Calculated properties

Q: What does DFT-r2SCAN give for tetragonal ScTi$_{5}$W$_{2}$Zn$_{4}$ in I4/mmm, #139?
A: The density of states N(E) averaged over approximately E$_{F}$ ± 0.4 eV is 0.792 states/eV per atom, the spin polarization P close to the Fermi level is -3.67 %, the largest normal-mode wavenumber at the simulation cell's Brillouin-zone center is 271.3 cm-1 and the maximum atom-resolved spin moment is 1.054 μ_B.

Q: What does DFT-PBEsol give for orthorhombic CoIrMo$_{2}$Ru$_{2}$Si$_{6}$ in Fmm2, #42 (under +3.6% shear between [010] and [001])?
A: The density of states N(E) averaged over approximately E$_{F}$ ± 0.4 eV is 0.441 states/eV per atom, the elastic strain energy is 2.130 meV/atom and the shear stress component is 1.423 GPa.